RbAgH<sub>2</sub>Br<sub>4</sub> (space group #23) was studied in PBEsol, where its effective mass of electrons equals 0.35 m₀.
A nanosheet of Bi<sub>2</sub>OS<sub>2</sub> (space group #12) (1-layer) was studied in LDA, where its IP equals 5.55 eV.
Within HSE06, φ-AgIn2 (space group I4/mcm) is found to have a DOS near E<sub>F</sub> (about ±0.4 eV) of 0.336 states/eV per atom.
The (10-10) surface of Ni2CuIn2 (space group P-3m1) (10.7 Å film) was studied in HSE06, where its calculated band gap equals 0.00 eV.
Within rev-vdW-DF2, a film, in (100) orientation, of WRh<sub>2</sub>Co (~8 Å thick ({0001} of the parent hexagonal lattice), outermost Co replaced by Ir) is found to have a vacuum work function of 5.59 eV.
Substitutional Co on the Nb site (CoNb) in niobium tetratelluride (space group #15) (site fraction 1/6) was studied in PBEsol, where its substitutional energy equals 2.74 eV.
RuRhNi<sub>2</sub> (space group #119) was studied in PET-OMat-S (machine-learned potential), where its Voigt–Reuss–Hill shear modulus equals 107.5 GPa, its VRH Young's modulus equals 280.8 GPa, its elastic constant C<sub>11</sub> equals 315.6 GPa, its elastic constant C<sub>12</sub> equals 210.8 GPa, its elastic constant C<sub>13</sub> equals 187.2 GPa and its elastic constant C<sub>33</sub> equals 366.0 GPa.
The (10-10) surface of Ta<sub>2</sub>CoAl<sub>3</sub> (space group #194) (13.2 Å slab) was studied in PBEsol, where its DOS near E<sub>F</sub> (about ±0.2 eV) equals 0.631 states/eV per atom.
Within r2SCAN, the (010) surface of Ag<sub>4</sub>SiSe<sub>4</sub> (space group #8) (17.6 Å slab) is found to have a surface energy γ of 0.23 J/m2.
TiNbCu (space group #129) was studied in PET-OMat-S (machine-learned potential), where its cell volume per atom equals 15.7 Å^3/atom.
TiMo<sub>2</sub> (space group #164) was studied in EAM (force field), where its elastic constant C<sub>44</sub> equals 72.20 GPa, its Poisson's ratio ν<sub>H</sub> in the Hill approximation equals 0.292, its longitudinal acoustic velocity (polycrystalline average) equals 5.986 km/s, its polycrystalline transverse sound velocity equals 3.242 km/s and its θ<sub>D</sub> from the mean sound velocity equals 424.6 K.
Within vdW-DF3-opt2, Pt<sub>5</sub>Cu (space group #123) is found to have a calculated band gap of 0.00 eV.